SnS-type monolayer of PbGeS2 (Ge and S above, Pb and S below), polar displacement along the zigzag axis, polar-form lattice by PBEsol (remark: not checked against measurements) → relative energy E_rel with the polar configuration as reference 80.88 meV per 4-atom cell
1L-GeSe in the SnS-type phase, in a form that is relaxed from a start with the two planes slid opposite ways, and the metals close together between the chalcogens, on the polar form's lattice by LDA (remark: not checked against measurements; the gap closes, so it's sensitive to the k-mesh) → relative energy E_rel with the polar configuration as reference 142.74 meV per 4-atom cell